## YAg2Al (No. 225)
BEEF-vdW results
cell volume per atom: 20 Å³ per atom

## MgCd5Se6 (No. 146)
DFT-PBEsol results
remark: without LO-TO splitting
maximum zone-center phonon frequency (no LO-TO splitting): 270 cm⁻¹